Calculations on cubic perovskite MgCoH₃ with hybrid DFT (HSE06) yield a calculated band gap of 3.44 eV.

With hybrid DFT (HSE06), we obtain for MgSiO3 (space group Pbcn) a calculated band gap of 6.63 eV. In the lab, MgSiO3 (enstatite, Pbca) shows a band gap of 8.8 eV (300 K, normal-incidence specular reflectance).

With hybrid DFT (HSE06), we obtain for CuInSiTe4 (space group I-4) a calculated band gap of 1.75 eV.

With hybrid DFT (HSE06), we obtain for trigonal RbCaRuCl₆ (space group No. 149) a calculated band gap of 2.22 eV.

With hybrid DFT (HSE06), we obtain for monoclinic C₇H₁₂N₄O₅ (space group No. 4) a calculated band gap of 5.32 eV.

With hybrid DFT (HSE06), we obtain for La3AlTiS7 (space group P63) a calculated band gap of 1.25 eV.

Calculations on tetragonal CaTcIrSi₂ (space group No. 119) with hybrid DFT (HSE06) yield a calculated band gap of 0.00 eV.

Calculations on orthorhombic Na₂PbI₄ (space group No. 65) with hybrid DFT (HSE06) yield a calculated band gap of 3.57 eV.

Calculations on monoclinic Ba₂YNpO₆ (space group No. 12) with hybrid DFT (HSE06) yield a calculated band gap of 3.09 eV.

Calculations on monoclinic BaErF₅ (space group No. 15) with hybrid DFT (HSE06) (remark: 4f levels left out) yield a calculated band gap of 9.63 eV.

Calculations on monoclinic ferric titanate (Fe₂TiO₅) (space group No. 15) with hybrid DFT (HSE06) yield a calculated band gap of 3.42 eV. In the lab, Fe2TiO5 (Cmcm) shows a band gap of 2.2 eV.

With r2SCAN+rVV10, we obtain for orthorhombic Cs₈Sb₂Se (space group No. 71) a calculated band gap of 0.75 eV.

With hybrid DFT (HSE06), we obtain for tetragonal potassium hexafluorotechnetate(IV) (K₂TcF₆) (space group No. 136) a calculated band gap of 4.51 eV.

With hybrid DFT (HSE06), we obtain for tetragonal LiGdCl₄ (space group No. 88) a calculated band gap of 5.80 eV.

With hybrid DFT (HSE06), we obtain for tetragonal PZT 50/50 (Pb₂ZrTiO₆) (space group No. 99) a calculated band gap of 3.47 eV.

With hybrid DFT (HSE06), we obtain for Fe2V2O7 (space group C2/m) a calculated band gap of 1.33 eV.